First-principles data

- a-HfO2 with F coverage of 6.7 nm⁻², surface Hf atom (bonded to 5 O and F, and to C of the adsorbate; 3.3 Å below the adsorbate-free surface's top heavy atom) beside intact adsorbed InMe3, areal coverage of 0.84 per square nanometer: r²SCAN on r²SCAN+rVV10 geometries (remark: one small patch, and a learned potential made the glass; the surface is metastable, as it has a lower form) Bader charge of Hf (ground state) 2.62 e, Bader charge of Hf (with the core hole, counting its charge) 2.72 e
- the reaction HCOOH* → COOH* + H* on Ru(0001) precovered with 1.3 cod per nm², 1.59 nm² cell, cod: 1,5-cyclooctadiene: optB88-vdW//rev-vdW-DF2 (remark: the same calculation in rev-vdW-DF2 missed its lab check on clean surfaces' barriers; any barrier to entering the layer is left out) energy of the transition state relative to the gas-phase reactant -0.36 eV
- bare hexagonal La2O3(0001), surface O atom (bonded to 3 La, and to Si of the adsorbate; 0.5 Å above the adsorbate-free surface's top heavy atom) beside reacted SiHMe3 (split into C3H9Si (on O) and H (on La)), coverage 0.83 per nm²: r²SCAN on r²SCAN+rVV10 geometries (remark: other products may be lower; a little less sure, as it converged slowly) Bader charge of O (with the core hole, counting its charge) -0.92 e
- 2H-MoSe2, interstitial iron (Fe_i): r²SCAN+rVV10 distance from the Fe atom to its nearest neighbour, Se (charge +2) 2.53 Å, distance from the Fe atom to its nearest neighbour, Se (charge +1) 2.27 Å, distance from the Fe atom to its nearest neighbour, Se (charge 0) 2.23 Å, distance from the Fe atom to its nearest neighbour, Se (charge -1) 2.22 Å
- α-cristobalite SiO2(101) slab bearing 4.9 single silanols (≡Si-OH) per square nanometer of surface, band of the bend of CH bonded to two C and Hf (mixed with the C-C stretch of CH bonded to two C and Hf; umbrella of CH3 bonded to N; the highest in wavenumber of 6 such; 3 modes per cell) at the reacting site before the step O-Hf(C5H5)(NMe2)(OH)* + H2O → O-Hf(C5H5)(OH)2* + HNMe2 (earlier: HfCp(NMe2)3 binds at O-H and loses NMe2 as HNMe2, then H2O replaces the grafted group's NMe2 with OH, releasing HNMe2), cell area 1.6 nm²: r²SCAN+rVV10 share of the named motion in the band 45 %
- CH3 adsorbed on Ru/Si-terminated CsCl-type RuSi(110) precovered with 3.1 PF3 per nm², surface cell area 0.97 nm²: rev-vdW-DF2 shortest bond from adsorbate C to surface Ru 2.20 Å, longest C-H bond length within the adsorbate 1.10 Å
- Ga vacancy near the interface of SiO2 on the polar faces of GaN, interface 1: Ga-polar GaN(0001) against SiO2, site 6.0 Å into GaN with 4 N neighbours: HSE06 (remark: one site in one model) net spin moment (charge state -2) 1 μB, shortest distance across the vacancy, N-N (charge state -2) 3.38 Å, largest Hirshfeld spin of one atom, on N (charge state -2) 0.74 μB
- the reaction SiH4* → SiH3* + H* on Si-terminated IrSi(011) (axes b < a < c) precovered with 4.4 PF3 per nm², 1.57 nm² cell: harmonic transition-state theory on r²SCAN+rVV10//rev-vdW-DF2 (remark: the same calculation in rev-vdW-DF2 missed its lab check on clean surfaces' barriers; the saddle is mainly another motion than the bond's breaking) log10 of the forward rate constant in s⁻¹ (200 °C) 10.2, log10 of the forward rate constant in s⁻¹ (300 °C) 10.4, log10 of the forward rate constant in s⁻¹ (400 °C) 10.5, log10 of the reaction probability per collision from the gas (300 °C, if the layer doesn't block it) -1.7
- the aqueous oxidation of the Si-H bond of Si(SiH3)3-H (a cluster model of silicon) by H2O2, 2 further explicit waters, etchant at 1 mol/L, multistep oxidation: ωB97M-V/SMD//B3LYP-D4 (remark: this method missed its lab check) Gibbs energy barrier at 25 °C (largest rise from the reactants or any minimum reached first) 142.2 kJ/mol, log10 of the Eyring rate per bond in s⁻¹ (25 °C, 1 mol/L of etchant) -12.1, log10 of the second-order Eyring rate constant per bond in L mol⁻¹ s⁻¹ (25 °C, dilute limit) -12.1
- gaseous Co(CO)2(NO)(thf), name: dicarbonyl(nitrosyl)(tetrahydrofuran)cobalt: B2GP-PLYP-D3(BJ)//ωB97X-D3(BJ) (remark: not checked against measurements) adiabatic ionization energy 7.03 eV, adiabatic electron affinity (the anion is in loosely held pieces) 1.11 eV, anion vertical detachment energy (the anion is in loosely held pieces) 2.00 eV
- vacancy-compensated Sc-doped zinc-blende Zn0.67Mg0.33O (Sc on 4.17% and vacancies on 2.08% of cation sites), fully relaxed, single Zn29Mg16Sc2O48 SQS: LDA (remark: not checked against measurements) lattice constant a 4.512 Å
- In-Zn-O in the amorphous phase (In:Zn at. ratio 1:2), Zn atom (bonded to 4 O; 3.31 Å from the defect) at an O vacancy with one H 2.9 Å away (charge -1; as H on metal; the missing O was bonded to 1 In and 3 Zn; the metals nearest to the vacant site are Zn at 1.5 Å, Zn at 1.6 Å, Zn at 1.9 Å, In at 2.7 Å and In at 2.9 Å): r2SCAN (remark: such values missed their lab check; a learned potential made the glass; metals trap two of the electrons, and in HSE06 such forms are almost never as stable as charge +1) quadrupole coupling C_Q of ⁶⁷Zn 22.0 MHz, field-gradient asymmetry η 0.27
- (CH3)3CN* → CH3C(CH2)(CH3)N* + H* on N-precovered, Si-terminated tetragonal MoSi2(112) (7.3 N/nm²), surface cell area 1.24 nm²: optB88-vdW//rev-vdW-DF2 (remark: not checked against measurements; the surface itself rearranges; an adsorbed state may be short-lived; the layer rearranges into a higher form than its reference, and a lower one may exist; the layer has a lower arrangement that the search missed; may include a further rebuilding of the surface) reaction energy (each species adsorbed separately) -0.78 eV
- the reaction Rh(acac)(CO)2* → Rh(CH3C(O)CHC(CH2)O)(CO)2* + H* on Rh(111) precovered with 3.8 CO per nm², 1.57 nm² cell, acac: acetylacetonate: harmonic transition-state theory on RPBE//rev-vdW-DF2 (remark: may be too fast, as any rise to the separated fragments isn't counted) log10 of the forward rate constant in s⁻¹ (200 °C) 8.4, log10 of the forward rate constant in s⁻¹ (300 °C) 9.1, log10 of the forward rate constant in s⁻¹ (400 °C) 9.6, log10 of the reaction probability per collision from the gas (300 °C, if the layer doesn't block it) -5.5
- CH2CH2N(CH2)CH2* → CH2CH2NCH2* + CH2* on Al-terminated Ni2Al3(10-11): optB88-vdW//rev-vdW-DF2 (remark: not checked against measurements) reaction energy (each species adsorbed separately) -0.57 eV
- fully H-covered Si(111) (one terminal H per top Si), C atom (in C2H2F3O2; bonded to H, 2 O and C) of reacted CF3COOH (turned into C2H2F3O2 (with H from the slab, on Si)), areal coverage of 0.87 per square nanometer: r²SCAN on r²SCAN+rVV10 geometries (remark: other products may be lower) Bader charge of C (ground state) 1.21 e, Bader charge of C (with the core hole, counting its charge) 0.02 e, adsorbate's gain of Bader electrons with the core hole (which overstates the charge transfer) 0.16
- Ga-Zn-O in the amorphous phase (Ga:Zn at. ratio 2:1), O atom (bonded to 3 Ga; 3.05 Å from the defect) at an O vacancy holding two H (charge 0; as two H on metals; the missing O was bonded to 2 Ga and 1 Zn; nearest metals Ga at 2.0 Å, Zn at 2.0 Å, Ga at 2.3 Å, Ga at 3.2 Å and Ga at 3.2 Å): r2SCAN (remark: such values missed their lab check; a learned potential made the glass; the sign means little, as η is near 1) quadrupole coupling C_Q of ¹⁷O -4.64 MHz, field-gradient asymmetry η 0.92
- MgAl2O4 spinel, lithium atom occupying an aluminum lattice site (Li_Al): DD-RSH-CAM (remark: the host's gap may be too wide) transition level above valence band (-1/-2) 3.43 eV, transition level below conduction band (-1/-2) 5.81 eV
- gaseous TaF5(NHMe2), name: (dimethylamine)pentafluorotantalum: binary-encounter-Bethe (BEB) theory on G0W0 levels//ωB97X-D3(BJ) (remark: not checked against measurements) peak total electron-impact ionization cross section 17.4 Å², electron energy at the peak of the ionization cross section 100 eV
- bare β-Si3N4(0001), C atom (bonded to O and Mo; C-O 1.15 Å, C-Mo 1.98 Å; one of 3 alike) of intact adsorbed Mo(CO)6, coverage 0.67 per nm²: r²SCAN on r²SCAN+rVV10 geometries (remark: the surface is metastable, as it has a lower form; at best metastable, as a reacted form is lower) Bader charge of C (ground state) 0.84 e, Bader charge of C (with the core hole, counting its charge) 0.24 e, adsorbate's gain of Bader electrons with the core hole (which overstates the charge transfer) 0.42, range of the initial-state C 1s shifts over the like atoms (highest less lowest) 0.13 eV
- Mo2C (space group Pbcn), F trapped at a vacancy of Mo, F next to 3 Mo and 1 C: r²SCAN+rVV10 on rescaled r²SCAN geometries (remark: not checked against measurements) binding energy of interstitial F to the vacancy (positive if they attract, without zero-point energy) 2.39 eV, binding energy of interstitial F to the vacancy (positive if they attract, with zero-point energy from r2SCAN) 2.38 eV
- Co(CO)3(NO)/CoSi2(110) with mixed Co/Si termination: detailed balance with unit sticking on optB88-vdW//rev-vdW-DF2 (remark: the same calculation in rev-vdW-DF2 missed its lab check on binding energies; a bond is so stretched that an adsorbate may be little more than its pieces; a ligand is bound by another atom than usual) log10 of the desorption rate constant in s⁻¹ (200 °C) -6.0, log10 of the desorption rate constant in s⁻¹ (300 °C) -1.7, log10 of the desorption rate constant in s⁻¹ (400 °C) 1.3
- VSi2 (space group P6222), randomly distributed O interstitials, 5.8 per 100 host sites, ferromagnetic initial configuration: PBEsol (remark: the interstitials may not be on their most stable site; not fully relaxed) mean size of an atom's magnetic moment 0.00 μB, largest size of an atom's magnetic moment 0.41 μB
- quartz-type GeO2, fluorine atom occupying an oxygen lattice site paired with a fluorine atom occupying an oxygen lattice site (F_O–F_O), lowest-energy configuration for each charge state: r2SCAN (remark: not checked against measurements) lowest principal value of the elastic dipole (positive if it expands the crystal) (charge 0) -3.1 eV, middle principal value of the elastic dipole (positive if it expands the crystal) (charge 0) 3.1 eV, highest principal value of the elastic dipole (positive if it expands the crystal) (charge 0) 3.7 eV